Task: estimate the optB88-vdW//rev-vdW-DF2 result for Al(CH$_{3}$CH(CH$_{2}$)CH$_{3}$)3 on Al-terminated Ni$_{2}$Al$_{3}$(10$\bar{1}$1) (remark: the same calculation in rev-vdW-DF2 missed its lab check on binding energies; some starts fell apart, so it may be short-lived).
Answer: Gibbs free energy change on adsorption (harmonic) at 200 °C and 10 Pa -0.12 eV, Gibbs free energy change on adsorption (harmonic) at 300 °C and 10 Pa 0.18 eV and Gibbs free energy change on adsorption (harmonic) at 400 °C and 10 Pa 0.47 eV

Q: What does rev-vdW-DF2 give for Al(C2H5)2(EtCp) adsorbed on Al-terminated NiAl(100) (remark: this method missed its lab check on binding energies; an adsorbate's ring lies on the surface, and has nearly left its metal; some starts fell apart, so it may be short-lived)?
A: The Gibbs free energy change on adsorption (harmonic) at 200 °C and 10 Pa is -1.36 eV, the Gibbs free energy change on adsorption (harmonic) at 300 °C and 10 Pa is -1.01 eV and the Gibbs free energy change on adsorption (harmonic) at 400 °C and 10 Pa is -0.68 eV.